Calculated properties

Crystal; System; Method; Remark; Reactive adsorption energy from the gas (negative if exothermic) [eV]
SiHMe3 adsorbed on bare rutile TiO2(110); coverage 0.87 per nm², reacted: split into SiC3H9 (on O) and OH (with O from the surface, unbound), 1 Si-H bond opened; HSE06-D3//r²SCAN+rVV10; "not checked against measurements; electrons probably enter the slab's conduction band, so it's sensitive to the cell and method; depends on the slab's thickness; other products may be lower"; -0.74
F₂ on the hydroxylated (001) facet of monoclinic-phase HfO₂ bearing 7.6 bridging OH nm⁻²; coverage 0.95 per nm², reacted: split into 2 × F (on Hf), 1 F-F bond opened; ωB97M-V//r²SCAN+rVV10; "not checked against measurements; other products may be lower"; -4.10